{"formula": "magnesium orthostannate", "sg": "P-3m1, #164", "xc": "PBEsol", "softest optical mode frequency at q = 0 (negative if unstable) [cm⁻¹]": -42.67, "average ε∞": 3.768, "static refractive index n(0) averaged over directions": 1.941, "signed birefringence (nε − nω)": 0.099}
{"formula": "GaIn3As3Sb", "sg": "Cm, #8", "xc": "PET-OMat-S (machine-learned potential)", "softest optical mode frequency at q = 0 (negative if unstable) [cm⁻¹]": 40.36}